First-principles data

Ti2NbCN2 in I4/mmm, No. 139 by PET-OMat-S (machine-learned potential) -> elastic stiffness coefficient c44 123.6 GPa, Poisson's ratio νH in the Hill approximation 0.262, isotropic aggregate VP 8.809 km/s, aggregate shear-wave velocity VS 5.003 km/s, Debye temperature ΘD from the average sound velocity 760.8 K